gaseous VOBr2⁺, singlet, cation of: dibromooxovanadium; ωB97X-D3(BJ); q_Hirshfeld(V): 0.76 e; q_Hirshfeld(O): -0.12 e; Hirshfeld charge per Br atom: 0.18 e
gaseous VCl3(NHMe), name: trichloro(methylamido)vanadium; ωB97X-D3(BJ); q_Hirshfeld(V): 0.37 e; Hirshfeld charge per Cl atom: -0.15 e; Hirshfeld charge on the methylamido ligand: 0.08 e; Hirshfeld spin on V: 1.01; Hirshfeld spin density on each chlorine atom: 0.01; Hirshfeld spin population on the methylamido ligand: -0.07